First-principles data

GFN1-xTB (tight binding) predicts that a two-dimensional structure of CuCl has a mean in-plane stiffness (2D Young's modulus) of 28.11 N/m.